Simulation summary

EuIr2Al2 in P4/nmm, no. 129
functional: r²SCAN
remark: the magnetic order is undecided
magnetic moment per atom: 0.00 μ_B/atom